DFT results

compound, space group, theory, remark, result
In2Ga5N7, R3m, r2SCAN, -, harmonic average of the effective mass of holes over crystal directions 0.431 mₑ
TiAlSi, Cmcm, PET-OMAD-S (machine-learned potential), -, heat of formation -0.56 eV/atom
In₃Ga₃PAs₅, Pmm2, LDA, doubtful: it includes the strain energy of another functional's geometry, heat of formation -0.24 eV/atom
K₂ScInI₄Br₂, P1̄, LDA, -, volume 36.7 Å³/atom